Computed values

| Compound | Space group | Case | Functional | Remark | Result |
|---|---|---|---|---|---|
| CuI + BCl3 → CuCl + BCl2I (gas-phase ligand exchange) | - | - | PBE0-D3(BJ)//ωB97X-D3(BJ) | not checked against measurements | 298 K reaction enthalpy 71.5 kJ/mol |
| pristine Cu(100) | - | Cl atom (bonded to 4 Cu of the surface; one of 2 alike) of reacted Cl2 (split into 2 × Cl (on Cu)), adsorbed at an areal density of 0.99/nm² | RPBE ΔSCF on r²SCAN+rVV10 geometries | not checked against measurements; other products may be lower | Cl 2p3/2 XPS BE shift (ref. Cl bonded to Cl in Cl2 gas, adsorbate-free surface WF added) -4.71 eV |
| GaS (monolayer, freestanding) with CH in place of one sulfur atom | - | - | rev-vdW-DF2 | such values missed their lab check | (+/0) CTL above the VBM 0.07 eV; (+/0) CTL below the CBM 2.36 eV; vacuum-referenced (+1/0) charge transition level -6.38 eV; (0/−) CTL above the VBM 0.60 eV; (0/−) CTL below the CBM 1.83 eV; vacuum-referenced (0/-1) charge transition level -5.84 eV |
| amorphous oxide of Ga and Zn in the atomic ratio 1:2 | - | Zn atom (bonded to 4 O at 1.91 to 2.06 Å) (the highest in coupling of 3 such), melt-quench model no. 4, without defects | HSE06 on r²SCAN geometries | such values missed their lab check; a learned potential made the glass | ⁶⁷Zn NMR quadrupolar coupling parameter C_Q 21.8 MHz |
| RuSi | Pm-3m | Au migration by the vacancy mechanism, on Si's site, paired with a vacancy of Si, rich limits set by the pure elements or spontaneous vacancies, ignoring other compounds | DFT-r2SCAN | this method missed its lab check; may not be converged with the cell's size; diffusion in real samples may be far faster | activation energy for diffusion including vacancy formation in the ruthenium-rich limit 2.38 eV; activation energy for diffusion including vacancy formation in the silicon-rich limit 2.65 eV |
| aqueous H2O2/NH3 oxidation of the edge SiF2-Si bond on an H-terminated Si10 cage representing Si(100) | - | 1 mol dm⁻³ preassociated etchant, 3 further water molecules treated explicitly, oxidation in more than one elementary step | r²SCAN-D4/SMD//B3LYP-D4 | this method missed its lab check | ΔG‡ at 25 °C (maximum rise in G from the reactants or any prior minimum) 32.2 kJ/mol; log10(k_Eyring/s⁻¹) per bond at 25 °C with 1 mol/L pre-associated etchant 7.2 |
| decomposition of surface-bound HCHO to surface-bound CH2 and O on Mo(110) with 2.9 coadsorbed (CH3)3CN per nm² | - | A = 1.75 nm² | RPBE//rev-vdW-DF2 | the clean surface's cell may differ in width | change in apparent activation energy relative to the clean surface, both measured from the gas phase 0.56 eV |
| GaSb (space group F-43m) doped with 5.5×10²⁰ cm⁻³ Si occupying 3.12% of the Ga sublattice | - | ordered neutral dopants, r2SCAN+rVV10 lattice parameters of the pristine host, spin-orbit coupling neglected | DFT-r2SCAN | not checked against measurements | E_F − E_C (rigid-band approximation, undoped host at the same electron concentration) 0.544 eV; rigid-band DOS at E_F of the host at the same n-type carrier concentration 3e+21 per eV per cm³ |
| the reaction AlH(CH3)2I* + Cu* → AlH(CH3)I* + Cu(CH3)* on Al/Cu-terminated θ-CuAl2(101) | - | - | rev-vdW-DF2 | this method puts whole depositions too far uphill; a bond is so stretched that an adsorbate may be little more than its pieces | reaction energy with each species adsorbed separately 0.27 eV |
| amorphous indium gallium zinc oxide with an atomic ratio of In:Ga:Zn = 3:1:1 | - | O atom (bonded to 2 In and 1 Ga; 2.44 Å from the defect) at an O vacancy holding one H (charge -1; as H on metal; the missing O was bonded to 4 In; nearest metals In at 2.1 Å, In at 2.1 Å, In at 2.5 Å, In at 2.6 Å and In at 2.8 Å) | DFT-r2SCAN | such values missed their lab check; a learned potential made the glass; it may ionize in a larger cell; metals trap two of the electrons, and in HSE06 such forms are almost never as stable as charge +1 | ¹⁷O NMR quadrupolar coupling parameter C_Q 4.95 MHz; EFG asymmetry parameter η 0.43 |
| a-In2O3 | - | In atom (bonded to 5 O; 3.43 Å from the defect) at an O vacancy (charge 0; the missing O was bonded to 4 In; nearest metals In at 2.0 Å, In at 2.2 Å, In at 2.5 Å, In at 2.5 Å and In at 3.4 Å) | LAK on r²SCAN geometries | such values missed their lab check, which had only other elements; a learned potential made the glass; it may ionize in a larger cell | C_Q (e²qQ/h) of ¹¹⁵In 259 MHz |
| α-quartz SiO2 | P3221 | S on O's site next to Zr on Si's site, charge +1, spin 1/2, about C1 symmetry, nucleus: O with 2 Si at 1.61 to 1.62 Å, 3.24 Å from the atom with the most spin | r²SCAN on HSE06 geometries | - | oxygen-17 quadrupole coupling constant (QCC) -5.12 MHz; net unpaired spin inside the atomic Voronoi polyhedron 0.019 electrons |
| SiCl2F2(ads) → SiCl2F(ads) + F(ads) on Ti5Si3(0001) with mixed Si/Ti termination | - | - | rev-vdW-DF2 | the program warned about an electronic state; the barrier may be too low, as DFT didn't follow the whole path; it probably has a faster way to split | d(F–Si) at the transition state for the bond being cleaved 2.29 Å; ν_imag of the transition state (magnitude, slab frozen) 97 cm-1; Bader charge on the adsorbate in the transition state (net) -1.33 e; ZPE correction to the forward barrier -0.02 eV |
| 4H-carborundum | #186 | Os replacing Si (Os_Si), 4H polytype, charge +2, spin 1, on the quasi-cubic site of Si, about C3v symmetry, nucleus: C with 4 Si at 1.88 to 1.89 Å, 4.8 Å from the atom with the most spin, mean of 3 alike | DFT-HSE06 | - | ¹³C hyperfine tensor eigenvalue with the smallest absolute value 0.78 MHz; intermediate-magnitude principal value of the ¹³C hyperfine tensor 0.79 MHz; principal ¹³C hyperfine coupling constant of largest magnitude 2.55 MHz; core spin-polarisation contribution to the ¹³C Fermi contact term -0.44 MHz |
| Rh(CH2CHCH2)(CO)2* → Rh(CH2CCH2)(CO)2* + H* on Si-terminated RhSi(011) (MnP type, b < a < c) with 20.2 Rh nm⁻² preadsorbed | - | A = 1.58 nm² | harmonic transition-state theory on RPBE//rev-vdW-DF2 | an adsorbed state may be short-lived; it may split as it lands; the surface itself rearranges; may be too fast, as any rise to the separated fragments isn't counted | log10 of the forward rate constant in s⁻¹ at 200 °C 5.9; log10 of the forward rate constant in s⁻¹ at 300 °C 7.3; log10 of the forward rate constant in s⁻¹ at 400 °C 8.3 |
| perovskite BaZrO3 with 1 Y for Zr and 1 Nb for Zr in 8 formula units | - | lowest arrangement found, stress-free, space group P4/m, pseudocubic axes a ≤ b ≤ c | DFT-PBEsol | not checked against measurements | unit cell parameter a 4.172 Å; b-axis lattice constant 4.172 Å; c lattice parameter 4.204 Å; cell volume per formula unit 73.18 Å^3; mean bridging-anion bond angle between neighbouring octahedra 171.6 degrees |
| gaseous In(acac)3 | - | name: tris(acetylacetonato)indium | G0W0@ωB97X-D3(BJ)//ωB97X-D3(BJ) | - | IE of occupied level 1, numbered from the top with degenerate levels merged 8.5 eV |
| F-terminated β-Ga2O3(010) (11.6 F/nm²) | - | reaction Ga* + F* + CF3COOH(g) → Ga(CF3COO)* + HF(g) at a top Ga atom (originally bonded to 3 F and 2 O), cell area 1.37 nm² | rev-vdW-DF2//r²SCAN+rVV10 | not checked against measurements; the surface is metastable, as it has a lower form | reaction energy of the ligand's uptake -0.82 eV |
| Cl/Si0.5Ge0.5(100)-(2×1) at a coverage of one Cl on each dimer atom | - | etch step (*Ge)(*Si)GeCl2 + H(g) → (*Si)GeHCl2 + *Ge• (H• breaking the Ge-Ge back bond; once the site has reacted with 1 Cl2), at a site with one Ge that starts bonded to Cl at 2.18, Cl at 2.27, Si at 2.44 and Ge at 2.52 Å, whose 2.52 Å bond breaks, 1.22 nm² cell | rev-vdW-DF2//r²SCAN+rVV10 | r2SCAN+rVV10 missed its lab check on barriers; includes the strain of a crowded layer; one random arrangement of the alloy; other bonds change too; semilocal DFT tends to lower or remove radicals' barriers; the saddle may be that of another motion | activation energy from the adsorbed state 0.06 eV; ΔE‡ measured from the separated reactants -0.01 eV; backward barrier 1.76 eV; effective activation energy E_a,eff (greatest rise from any state to any later state) 0.06 eV |
| In_Al near the a-Al2O3/a-In3GaZn2O8 interface | - | site in the amorphous Al2O3 film, 2.3 Å off interface 1, CN = 4 (O) | DFT-HSE06 | one site in one model | total spin magnetization in charge state 0 0.00 μB; In–O bond length, the shortest bond of the In atom, in charge state 0 2.001 Å; intrinsic atomic orbital charge, In atom, q = 0 1.31 e |
| h-boron nitride | - | N on the B site next to Mg replacing B (N_B–Mg_B), at the measured lattice, charge +2, C1 symmetry, atom: the defect's N, with 3 N as neighbours | DFT-r2SCAN | - | Einstein frequency along the stiffest axis (all other atoms fixed) 1188 cm-1; ν̃_E (intermediate-stiffness axis, all other atoms fixed) 1028 cm-1; Einstein-oscillator wavenumber ν̃_E for one atom vibrating along its axis of smallest force constant in an otherwise rigid lattice 621 cm-1 |
| Ru2Al3 | #139 | vacancy-mediated Ge diffusion, starting from Ge_Ru + V_Ru, lowest-energy pair with Ge moved to the Al site | DFT-r2SCAN | - | net atomic charge of Ge from Bader analysis, lowest-energy state -0.96 e; Ge magnetic moment in the lowest-energy configuration 0 μB; relaxation volume Ω_rel of the lowest-energy state 3.7 Å^3; d_min(Ge-Ru) in the lowest-energy configuration 2.48 Å; d_min(Ge-Al) in the lowest-energy configuration 2.65 Å |
| wurtzite AlN | P63mc | Hf on Al's site next to Sc on Al's site, charge -1, spin 1, about Cs symmetry, nucleus: Al with 4 N at 1.88 to 1.90 Å, 5.39 Å from the atom with the most spin, mean of 2 alike | DFT-HSE06 | the isotropic part lacks core polarization | isotropic hyperfine parameter a for ²⁷Al 4.72 MHz; axial part b of the aluminum-27 hyperfine interaction (A∥ = A_iso + 2b) 0.32 MHz |
| gallium monoarsenide | - | Au replacing Ga (Au_Ga), charge q = 0, 2S = 2, n_def = 1×10²⁰ cm⁻³ | PBEsol (partly with r²SCAN force constants) + T-matrix and Boltzmann transport | the same calculation in r2SCAN missed its lab check; leaves out scattering by the defect's spin or reorientation; rough, as its electronic state depends on the k-points | mean rate of pure mass-difference scattering of phonons by defects at 0.5 THz 0.051 ns⁻¹; mean rate of pure mass-difference scattering of phonons by defects at 1 THz 1.6 ns⁻¹; mean rate of pure mass-difference scattering of phonons by defects at 1.5 THz 54 ns⁻¹; mean rate of pure mass-difference scattering of phonons by defects at 2 THz 39 ns⁻¹; mean rate of pure mass-difference scattering of phonons by defects at 3 THz 23 ns⁻¹; mean rate of pure mass-difference scattering of phonons by defects at 4 THz 14 ns⁻¹ |